| Crystal | Symmetry | System | Method | Remark | Result |
|---|---|---|---|---|---|
| acidic Si–O hydrolysis (cluster: Si(OH)3-OSiH3, model for: SiO2, etchant: aq. H3O⁺) | - | microsolvated by 6 extra waters, 1 mol/L etchant, associative route | ωB97M-V/SMD//B3LYP-D4 | this method missed its lab check; probably too high, as the hydronium must stay beside the bond | activation free energy at 25 °C (largest rise from the reactants or any earlier minimum) 72.9 kJ mol⁻¹; log10 of the Eyring rate constant per bond (s⁻¹) at 25 °C and 1 M etchant 0.0; log k_2 (Eyring, per bond, k_2 in M⁻¹ s⁻¹, 25 °C, infinite dilution) 0.0 |
| gallium(III) nitride | - | complex of a Mn substitutional on Ga and interstitial Be (Mn_Ga–Be_i), charge +2, spin 2, about Cs symmetry, nucleus: Ga with 4 N at 1.92 to 1.95 Å, 3.24 Å from the atom with the most spin, mean of 2 alike | DD-PBE0 on HSE06 geometries | the sign means little, as η is near 1 | ⁶⁹Ga quadrupole coupling constant 6.40 MHz |
| amorphous GaZnO_x (Ga/Zn = 1/1) | - | Zn atom (bonded to 4 O at 1.92 to 2.01 Å), defect-free, melt-quenched sample 6 | r2SCAN | such values missed their lab check; a learned potential made the glass | nuclear quadrupole coupling constant C_Q of ⁶⁷Zn -14.0 MHz; EFG asymmetry parameter η 0.43 |
| ZrAl | Cmcm, no. 63 | disorder due to antisite defects, long-range atomic order 0.00, ordered limit 1, random limit 0 | PBEsol | the lattice partly rebuilt itself on relaxing; a cell changed shape, which a film might not allow | calculated density 5.09 g cm⁻³; volume dilatation referred to a perfect lattice of as many sites (uncertain by no less than 0.5 percentage points) 0.5 % |
| trigonal LN | - | Au substitutional on Nb (Au_Nb), dopant-favourable growth limit, (Δμ_Au, Δμ_Nb) = (0, -7.72) eV with respect to the elements | r2SCAN with HSE06 band edges | not checked against measurements | defect formation energy at the valence band maximum (q = 0) 3.88 eV; defect formation energy at the valence band maximum (q = -1) 6.58 eV; defect formation energy at the valence band maximum (q = -2) 9.27 eV; defect formation energy at the valence band maximum (q = -3) 12.67 eV; defect formation energy at the valence band maximum (q = -4) 16.27 eV; ΔH_f (E_F = E_VBM + E_g/2) 3.88 eV |
| magnesia | - | S substitutional on O (S_O), charge +3, spin 1/2, about C1 symmetry, nucleus: O with 6 Mg at 2.08 to 2.17 Å, 3.35 Å from the atom with the most spin | DD-PBE0 on HSE06 geometries | this charge is never the stable one | isotropic ¹⁷O HFCC -1.66 MHz; anisotropic ¹⁷O hyperfine coupling constant b (A∥ = a + 2b) -2.46 MHz; Voronoi spin population of the atom 0.013 electrons |
| amorphous InZnO_x (In/Zn = 1/3) | - | In atom (bonded to 6 O at 2.13 to 2.27 Å), defect-free, melt-quenched sample 6 | r2SCAN | such values missed their lab check, which had only other elements; a learned potential made the glass | ¹¹⁵In quadrupolar coupling constant C_Q -128 MHz; EFG asymmetry parameter η 0.32 |
| zirconium monocarbide | Fm-3m, no. 225 | vacancy-mediated Pt diffusion, occupying the Zr lattice site, associated with a missing Zr atom | RPBE on r2SCAN geometries | the same calculation in r2SCAN missed its lab check; a lower path may be missing | extrinsic diffusion activation energy (fixed vacancy concentration) 2.92 eV |
| reaction Hf(N(CH3)2)2Cp(NH)* → Hf(N(CH3)2)Cp(NH)* + N(CH3)2* on Hf/N-terminated HfN(100) | - | - | RPBE//rev-vdW-DF2 | this method puts whole depositions too far uphill | ΔE_rxn (species adsorbed separately) -0.68 eV |
| IGZO | R3m, no. 160 | Ba substitutional on Ga (Ba_Ga) | HSE06 | - | closest barium–oxygen distance, charge state +1 2.32 Å; Ba displacement from the ideal lattice site, charge state +1 0.36 Å |
| rutile (titania) | - | Tc substitutional on Ti (Tc_Ti), charge +1, spin 1, about C2 symmetry, nucleus: O with 2 Ti at 1.95 to 1.96 Å and 1 Tc at 1.99 Å, 1.99 Å from the atom with the most spin, mean of 2 alike | r2SCAN on HSE06 geometries | the sign means little, as η is near 1 | ¹⁷O C_Q -2.75 MHz |
| amorphous InGaO_x (In/Ga = 3/1) | - | In atom (bonded to 6 O; 3.90 Å from the defect) at interstitial H (charge -1; as a hydroxyl; nearest metals In at 2.6 Å, In at 2.6 Å, In at 2.9 Å, In at 3.2 Å and In at 3.5 Å) | LAK on r2SCAN geometries | such values missed their lab check, which had only other elements; a learned potential made the glass; metals trap two of the electrons, and in HSE06 such forms are almost never as stable as charge +1 | ¹¹⁵In quadrupolar coupling constant C_Q 216 MHz |
| Y2O3 bulk | Ia-3 | etch reaction 1/2 Y2O3(s) + 3 HCl(g) + 2 NH3(g) → YCl3(NH3)2(g) + 1.5 H2O(g) | r2SCAN+rVV10 | - | ΔE_overall per atom removed -1.56 eV |
| gaseous YH3 | - | name: yttrium trihydride | binary-encounter-Bethe (BEB) theory on G0W0 levels//ωB97X-D3(BJ) | not checked against measurements | peak electron-impact TICS 7.14 Å²; peak position of the electron-impact ionization cross section 54 eV |
| m-HfO2(-111)-supported Nb_4 cluster (bare support) | - | most stable cluster geometry obtained, surface reaction not included | PBEsol | the same calculation in r2SCAN+rVV10 missed its lab check; rests on an intact structure that is metastable against reacting with the surface | island binding energy per atom with respect to well-separated adatoms (> 0 if bound) 2.45 eV; binding energy of one atom to the rest of the adsorbed cluster, relative to an isolated adatom (positive if bound) 3.01 eV |
| (Zn, W)-codoped w-GaN with Zn on 12.5% and W on 4.17% of cation sites | - | unstressed, one Ga40Zn6W2N48 SQS, uniform polarity inversion across the flat-layer hexagonal state | PBEsol | not checked against measurements | polarization switching barrier 348.8 meV per formula unit; ΔE between final and initial polarization states, E_final − E_initial, with dopants kept on their original sites 4.3 meV per formula unit; half the switched polarization along c 131.5 μC/cm² |